Computed values

DFT (r2SCAN) gives monoclinic KAmHfZrO6 (No. 8) a sizes of spin moments (with spin-orbit coupling, Am) of 5.26 μB and a net spin moment (with spin-orbit coupling) of 5.85 μB per formula unit.
r2SCAN+rVV10 predicts that rhombohedral Rb3Y3PuTe8 (No. 166) has a sizes of spin moments (with spin-orbit coupling, Pu) of 4.38 μB.
r2SCAN+U predicts that monoclinic PbMn(PO4)2 (No. 12) has a sizes of spin moments (with spin-orbit coupling, Mn) of 2.54 μB.
r2SCAN+U+rVV10 gives orthorhombic Tl2CuBrCl3 (No. 65) a sizes of spin moments (with spin-orbit coupling, Cu) of 0.53 μB.
DFT (r2SCAN) gives orthorhombic BaCuPo2O7 (No. 40) a sizes of spin moments (with spin-orbit coupling, Cu) of 0.62 μB.
r2SCAN+U predicts that tetragonal Fr2KMnF6 (No. 139) has a sizes of spin moments (with spin-orbit coupling, Mn) of 3.31 μB and a net spin moment (with spin-orbit coupling) of 4.00 μB per formula unit.
r2SCAN+rVV10 predicts that monoclinic Cs3ScU2Se6 (No. 12) has a sizes of spin moments (with spin-orbit coupling, U) of 2.49 μB and a net spin moment (with spin-orbit coupling) of 5.77 μB per formula unit.
r2SCAN+U gives cubic Ba6NpO8 (No. 225) a sizes of spin moments (with spin-orbit coupling, Np) of 2.50 μB and a net spin moment (with spin-orbit coupling) of 2.86 μB per formula unit.
DFT (r2SCAN) gives Ni2Pd2Pt5 (C2/m) a sizes of spin moments (with spin-orbit coupling, Ni) of 1.10 μB, a sizes of spin moments (with spin-orbit coupling, Pd) of 0.20 μB, a sizes of spin moments (with spin-orbit coupling, Pt) of 0.22 μB and a net spin moment (with spin-orbit coupling) of 3.53 μB per formula unit.
DFT (r2SCAN) predicts that orthorhombic Ni5Pt6Ga (No. 65) has a sizes of spin moments (with spin-orbit coupling, Pt) of 0.29 μB and a net spin moment (with spin-orbit coupling) of 6.04 μB per formula unit.
DFT (r2SCAN) gives tetragonal Ce2FeIr3Si4 (No. 115) a sizes of spin moments (with spin-orbit coupling, Ce) of 0.70 μB and a sizes of spin moments (with spin-orbit coupling, Fe) of 1.04 μB.
r2SCAN+U predicts that cubic Ra2YPuO6 (No. 225) has a sizes of spin moments (with spin-orbit coupling, Pu) of 2.59 μB.